Compound & Space group & Method & Maximum zone-centre phonon frequency ω$_{max}$ of the modelled cell [1/cm] \\
\hline
MgZnS2 & Cm & r2SCAN & 360.0 \\